Calculated properties

crystal & space group & functional & formation energy from the elements [eV/atom] \\
\hline
SnAgSr & P$\bar{6}$m2 & DFT (LDA) & -0.56 \\